Computed values

* zinc tin antimonide (I-42d), under uniaxial strain of -3% in the [110] direction: DFT (r2SCAN) (remark: without LO-TO splitting) highest optical phonon frequency at Γ 206 cm^-1
* CaMgZnAl (F-43m), at a pressure of 3 GPa: DFT (r2SCAN) lattice parameter along the a axis 6.828 Å, density 3.270 g/cc, avg. NN distance r$_{NN}$ 2.957 Å, shortest Zn nearest-neighbour distance 2.957 Å, maximum first-shell Zn–neighbour separation r$_{max}$ 2.957 Å, relative volume change -5.628 %
* Cu$_7$Ag (Fm-3m): MACE-MPA-0 (machine-learned potential) polycrystalline longitudinal elastic wave velocity v$_l$ 4.547 km s⁻¹, transverse wave speed c$_T$ in a polycrystalline solid 2.245 km s⁻¹, Θ$_D$ (elastic) 320.3 K
* ordered Sc$_{0.6}$In$_{0.2}$Ga$_{0.2}$N (R3m): PET-OMAD-S (machine-learned potential) cell volume per atom 11 Å3/atom
* SnPtMo$_2$S$_8$ (P-6m2): GFN1-xTB (tight binding) (remark: doubtful: it relaxed to a cell whose proportions differ from the given one's by over 8%) calculated band gap 0.0 eV
* triclinic RbSnAlF6 (P1), constrained to the CsSnAlF6 lattice: DFT-PBEsol calculated direct band gap 4.803 eV
* TiFeIrIn (F-43m): DFT (r2SCAN) E$_{form}$ -0.3 eV atom⁻¹
* MgAs2 (I4122), +1.8% shear strain between [110] and [001]: DFT-PBEsol energy relative to the unstrained structure 0.537 meV/atom, σ$_{shear}$ 0.405 GPa